Calculated properties

With r2SCAN+rVV10, we obtain for amorphous Si95C5 at 2.349 g/cm³ (remark: a learned potential made the glass; this method failed its lab check; its conductivities tend to be low) an AF thermal conductivity at 100 K of 0.461 W m⁻¹ K⁻¹, an AF thermal conductivity at 150 K of 0.610 W m⁻¹ K⁻¹, an AF thermal conductivity at 200 K of 0.696 W m⁻¹ K⁻¹, an AF thermal conductivity at 250 K of 0.747 W m⁻¹ K⁻¹, an AF thermal conductivity at 400 K of 0.813 W m⁻¹ K⁻¹ and an AF thermal conductivity at 500 K of 0.830 W m⁻¹ K⁻¹.
With r2SCAN+rVV10, we obtain for amorphous Si–N (45 at.% Si and 55 at.% N, density 2.443 g/cm³) (remark: a learned potential made the glass; this method failed its lab check; its conductivities tend to be low) an AF thermal conductivity at 600 K of 1.34 W m⁻¹ K⁻¹.
With r2SCAN+rVV10, we obtain for amorphous Sb33As17Se50 (remark: a learned potential made the glass; this method failed its lab check; its conductivities tend to be low) an AF thermal conductivity at 100 K of 0.152 W m⁻¹ K⁻¹, an AF thermal conductivity at 150 K of 0.162 W m⁻¹ K⁻¹, an AF thermal conductivity at 200 K of 0.166 W m⁻¹ K⁻¹, an AF thermal conductivity at 250 K of 0.168 W m⁻¹ K⁻¹, an AF thermal conductivity at 400 K of 0.170 W m⁻¹ K⁻¹ and an AF thermal conductivity at 500 K of 0.170 W m⁻¹ K⁻¹.
With r2SCAN+rVV10, we obtain for amorphous Ti0.83Bi0.17O1.92 (remark: a learned potential made the glass; this method failed its lab check; its conductivities tend to be low) an AF thermal conductivity at 600 K of 1.23 W m⁻¹ K⁻¹.
With r2SCAN+rVV10, we obtain for amorphous Si0.24S0.76 (remark: a learned potential made the glass; this method failed its lab check; its conductivities tend to be low) an AF thermal conductivity at 100 K of 0.150 W m⁻¹ K⁻¹, an AF thermal conductivity at 150 K of 0.171 W m⁻¹ K⁻¹, an AF thermal conductivity at 200 K of 0.185 W m⁻¹ K⁻¹, an AF thermal conductivity at 250 K of 0.194 W m⁻¹ K⁻¹, an AF thermal conductivity at 400 K of 0.207 W m⁻¹ K⁻¹ and an AF thermal conductivity at 500 K of 0.211 W m⁻¹ K⁻¹.
Calculations on amorphous Zr0.6Ti0.4O2 with r2SCAN+rVV10 (remark: a learned potential made the glass; this method failed its lab check; its conductivities tend to be low) yield an AF thermal conductivity at 100 K of 0.482 W m⁻¹ K⁻¹, an AF thermal conductivity at 150 K of 0.704 W m⁻¹ K⁻¹, an AF thermal conductivity at 200 K of 0.865 W m⁻¹ K⁻¹, an AF thermal conductivity at 250 K of 0.979 W m⁻¹ K⁻¹, an AF thermal conductivity at 400 K of 1.16 W m⁻¹ K⁻¹ and an AF thermal conductivity at 500 K of 1.22 W m⁻¹ K⁻¹.
With r2SCAN+rVV10, we obtain for amorphous Hf64Si36 oxide (remark: a learned potential made the glass; this method failed its lab check; its conductivities tend to be low) an AF thermal conductivity at 600 K of 0.805 W m⁻¹ K⁻¹.
Calculations on amorphous aluminum zirconium oxynitride (Zr/(Al+Zr) = 0.06, N/(N+O) = 0.12) with r2SCAN+rVV10 (remark: a learned potential made the glass; this method failed its lab check; its conductivities tend to be low) yield an AF thermal conductivity at 100 K of 0.542 W m⁻¹ K⁻¹, an AF thermal conductivity at 150 K of 0.866 W m⁻¹ K⁻¹, an AF thermal conductivity at 200 K of 1.12 W m⁻¹ K⁻¹, an AF thermal conductivity at 250 K of 1.31 W m⁻¹ K⁻¹, an AF thermal conductivity at 400 K of 1.62 W m⁻¹ K⁻¹ and an AF thermal conductivity at 500 K of 1.73 W m⁻¹ K⁻¹.
With r2SCAN+rVV10, we obtain for amorphous Ti0.6Nb0.26Hf0.14O2.13 (remark: a learned potential made the glass; this method failed its lab check; its conductivities tend to be low) an AF thermal conductivity at 100 K of 0.442 W m⁻¹ K⁻¹, an AF thermal conductivity at 150 K of 0.642 W m⁻¹ K⁻¹, an AF thermal conductivity at 200 K of 0.792 W m⁻¹ K⁻¹, an AF thermal conductivity at 250 K of 0.900 W m⁻¹ K⁻¹, an AF thermal conductivity at 400 K of 1.08 W m⁻¹ K⁻¹ and an AF thermal conductivity at 500 K of 1.14 W m⁻¹ K⁻¹.
Calculations on amorphous silicon aluminum oxynitride (Al/(Si+Al) = 0.29, N/(N+O) = 0.71) with r2SCAN+rVV10 (remark: a learned potential made the glass; this method failed its lab check; its conductivities tend to be low) yield an AF thermal conductivity at 600 K of 1.69 W m⁻¹ K⁻¹.
With r2SCAN+rVV10, we obtain for amorphous Bi63Pb37 oxide (remark: a learned potential made the glass; this method failed its lab check; its conductivities tend to be low) an AF thermal conductivity at 100 K of 0.229 W m⁻¹ K⁻¹, an AF thermal conductivity at 150 K of 0.292 W m⁻¹ K⁻¹, an AF thermal conductivity at 200 K of 0.337 W m⁻¹ K⁻¹, an AF thermal conductivity at 250 K of 0.367 W m⁻¹ K⁻¹, an AF thermal conductivity at 400 K of 0.412 W m⁻¹ K⁻¹ and an AF thermal conductivity at 500 K of 0.425 W m⁻¹ K⁻¹.
With r2SCAN+rVV10, we obtain for amorphous In0.74Si0.18Sn0.08O1.63 (remark: a learned potential made the glass; this method failed its lab check; its conductivities tend to be low) an AF thermal conductivity at 100 K of 0.410 W m⁻¹ K⁻¹, an AF thermal conductivity at 150 K of 0.530 W m⁻¹ K⁻¹, an AF thermal conductivity at 200 K of 0.611 W m⁻¹ K⁻¹, an AF thermal conductivity at 250 K of 0.666 W m⁻¹ K⁻¹, an AF thermal conductivity at 400 K of 0.752 W m⁻¹ K⁻¹ and an AF thermal conductivity at 500 K of 0.777 W m⁻¹ K⁻¹.